{"formula": "trigonal Pd2Al3", "sg": "P-3m1, #164", "case": "exactly stoichiometric", "xc": "PBEsol + transition-state theory with r²SCAN vibrations", "remark": "the same calculation in r2SCAN missed its lab check on diffusion in compounds; a lower path may exist", "Arrhenius activation energy at 300 °C of the net-transport (not tracer) diffusivity of Al (along c) [eV]": 0.92, "log10 of the net-transport (not tracer) diffusivity of Al in cm²/s at 100 °C (along c)": -13.7, "log10 of the net-transport (not tracer) diffusivity of Al in cm²/s at 300 °C (along c)": -9.3, "log10 of the net-transport (not tracer) diffusivity of Al in cm²/s at 400 °C (along c)": -8.1}
{"formula": "orthorhombic Al2Ti", "sg": "Cmmm, #65", "case": "off-stoichiometric with 0.2 at% extra Ti, axes chosen so that a < b", "xc": "r²SCAN + transition-state theory with r²SCAN vibrations", "remark": "this method missed its lab check on diffusion in compounds; a lower path may exist", "Arrhenius activation energy at 300 °C of the net-transport (not tracer) diffusivity of Al (along b) [eV]": 3.13, "log10 of the net-transport (not tracer) diffusivity of Al in cm²/s at 100 °C (along b)": -43.8, "log10 of the net-transport (not tracer) diffusivity of Al in cm²/s at 300 °C (along b)": -29.0, "log10 of the net-transport (not tracer) diffusivity of Al in cm²/s at 400 °C (along b)": -24.9, "prefactor of the net-transport (not tracer) diffusivity of Al (along b) [cm²/s]": 0.03, "activation volume of the net-transport (not tracer) diffusivity of Al (along b) [atomic volumes]": 0.89}
{"formula": "orthorhombic Ni5Al3", "sg": "Cmmm, #65", "case": "off-stoichiometric with 0.2 at% extra Ni, axes chosen so that a < b", "xc": "r²SCAN + transition-state theory with r²SCAN vibrations", "remark": "this method missed its lab check on diffusion in compounds; a lower path may exist; a lower form of the defect may exist", "Arrhenius activation energy at 300 °C of the net-transport (not tracer) diffusivity of Al (along a) [eV]": 3.44, "log10 of the net-transport (not tracer) diffusivity of Al in cm²/s at 100 °C (along a)": -48.9, "log10 of the net-transport (not tracer) diffusivity of Al in cm²/s at 300 °C (along a)": -32.8, "log10 of the net-transport (not tracer) diffusivity of Al in cm²/s at 400 °C (along a)": -28.3, "prefactor of the net-transport (not tracer) diffusivity of Al (along a) [cm²/s]": 0.003, "activation volume of the net-transport (not tracer) diffusivity of Al (along a) [atomic volumes]": 0.82}
{"formula": "Cu3Al", "sg": "Pmmn", "case": "stoichiometric crystal, with the a axis shorter than b", "xc": "r²SCAN + transition-state theory with r²SCAN vibrations", "remark": "this method missed its lab check on diffusion in compounds; leaves out a mechanism that could be faster; a lower path may exist", "Arrhenius activation energy at 300 °C of the net-transport (not tracer) diffusivity of Al (along c) [eV]": 2.24, "log10 of the net-transport (not tracer) diffusivity of Al in cm²/s at 100 °C (along c)": -31.8, "log10 of the net-transport (not tracer) diffusivity of Al in cm²/s at 300 °C (along c)": -21.2, "log10 of the net-transport (not tracer) diffusivity of Al in cm²/s at 400 °C (along c)": -18.3, "prefactor of the net-transport (not tracer) diffusivity of Al (along c) [cm²/s]": 0.03, "activation volume of the net-transport (not tracer) diffusivity of Al (along c) [atomic volumes]": 0.91}
{"formula": "ZrAl", "sg": "Cmcm", "case": "0.2 at.% excess Zr", "xc": "RPBE + transition-state theory with r²SCAN vibrations", "remark": "the same calculation in r2SCAN missed its lab check on diffusion in compounds; a lower path may exist", "Arrhenius activation energy at 300 °C of the net-transport (not tracer) diffusivity of Al (along b) [eV]": 3.17, "log10 of the net-transport (not tracer) diffusivity of Al in cm²/s at 100 °C (along b)": -46.3, "log10 of the net-transport (not tracer) diffusivity of Al in cm²/s at 300 °C (along b)": -31.4, "log10 of the net-transport (not tracer) diffusivity of Al in cm²/s at 400 °C (along b)": -27.2}
{"formula": "CuAl", "sg": "C2/m", "case": "0.2 at.% excess Cu, cell with β = 125°", "xc": "r²SCAN + transition-state theory with r²SCAN vibrations", "remark": "this method missed its lab check on diffusion in compounds; leaves out a mechanism that could be faster; a lower path may exist", "Arrhenius activation energy at 300 °C of the net-transport (not tracer) diffusivity of Al (along b) [eV]": 1.56, "log10 of the net-transport (not tracer) diffusivity of Al in cm²/s at 100 °C (along b)": -23.7, "log10 of the net-transport (not tracer) diffusivity of Al in cm²/s at 300 °C (along b)": -16.4, "log10 of the net-transport (not tracer) diffusivity of Al in cm²/s at 400 °C (along b)": -14.3, "prefactor of the net-transport (not tracer) diffusivity of Al (along b) [cm²/s]": 0.002, "activation volume of the net-transport (not tracer) diffusivity of Al (along b) [atomic volumes]": 0.76}